Simulation summary

[PBE-1/2 on O 2p and S 3p] Lu2O2S (P-3m1), shells: O 2p S 3p: excess of the least direct gap over the band gap in PBE-1/2 on O 2p and S 3p = 0.06 eV